DFT results

crystal  space group  system  theory  result
indium monophosphide (InP)  I-4m2  Sn incorporated on the In sublattice, (001)-oriented, in-plane biaxial strain of +2%, 1 of 16 sites doped  DFT (PBEsol)  length of lattice vector a 4.233 Å; unit-cell parameter c 5.791 Å; average nearest-neighbor distance at the 4-coordinate dopant site 2.562 Å; per-atom volume change ΔV/V_0 0.686 %
Zr5AgSb3  P6_3/mcm  -  DFT (PBE)  length of lattice vector a 8.727 Å; unit-cell parameter c 5.898 Å
Zr2AgCuSi4  P-4m2  -  DFT (PBEsol)  length of lattice vector a 3.719 Å; unit-cell parameter c 9.156 Å
BaGa2  P4/nmm  Cd incorporated on the Ga sublattice (site 2 of 2), 1/16 substitution  DFT (PBEsol)  length of lattice vector a 4.612 Å; unit-cell parameter c 7.691 Å; average nearest-neighbor distance at the 4-coordinate dopant site 2.811 Å; per-atom volume change ΔV/V_0 1.132 %